First-principles data

crystal  space group  case  functional  remark  result
Pb₄CdS₄Se  No. 160  -  DFT-PBEsol  -  hole mass (harmonic mean over directions) 0.192 m_e
IrSn  P21/c  -  vdW-DF-C09  doubtful: the average over energy may be far from the value at the Fermi level itself, and can even change the other way  density of states within about 0.4 eV of the Fermi level 0.264 states/eV per atom
WGeO₄  No. 52  under biaxial strain of -1% in the (001) plane  sX-LDA  -  calculated band gap 1.44 eV
Co₃Pt₂Ni  No. 156  -  DFT-r2SCAN  -  density 13.70 g/cm³; mean distance to the nearest neighbour 2.538 Å; lattice constant a 2.646 Å; lattice constant c 12.51 Å; mean distance from the Co site to its 12 nearest neighbours 2.595 Å
Zr2NiSi3  Fmmm  -  vdW-DF2  -  density of states within about 0.4 eV of the Fermi level 0.318 states/eV per atom
PbCN2  P63/mmc  -  HSEsol  -  calculated smallest direct gap 2.873 eV
K₂ZnCl₂Br₂  No. 139  with the lattice vectors of K₂CdCl₂Br₂  vdW-DF-cx  -  calculated smallest direct gap 2.967 eV
CdInSbS  No. 160  -  MACE-MPA-0 (machine-learned potential)  -  elastic constant C44 14.52 GPa; Poisson's ratio (Hill average) 0.334; longitudinal speed of sound in a polycrystal 3.575 km/s; transverse speed of sound in a polycrystal 1.787 km/s; elastic Debye temperature 189.5 K